Calculated properties

Calculations on a (100)-oriented surface of VAu (space group #11) (slab thickness = 5.5 Å) with HSE06 hybrid DFT yield a DOS near E_F (about ±0.2 eV) of 0.657 states/eV per atom.

With N12, we obtain for Sr2Rh4PdSb3 (space group #115) a DOS near E_F (about ±0.4 eV) of 0.747 states/eV per atom.